{"formula": "LaY5Sb6", "sg": "C2/m", "xc": "PBEsol", "Θ_D (elastic) [K]": 257.6}
{"formula": "hexagonal LaNiPt3Ga6", "sg": "P-6m2, #187", "xc": "SevenNet-0 (machine-learned potential)", "Θ_D (elastic) [K]": 185.4}
{"formula": "tetragonal CaMgAu2", "sg": "P4/mmm, #123", "xc": "PBEsol", "Θ_D (elastic) [K]": 216.4}
{"formula": "rhombohedral LaAl3S6", "sg": "R3, #146", "xc": "PET-MAD-S 1.6 (machine-learned potential)", "Θ_D (elastic) [K]": 377.5}